RPBE on r²SCAN geometries predicts that V solute in Hf (P6_3/mmc) (remark: the same calculation in r2SCAN missed its lab check on differences between solutes) has an equilibrium vacancy-mechanism diffusion activation energy Q, measured from its lowest-energy site of 2.91 eV.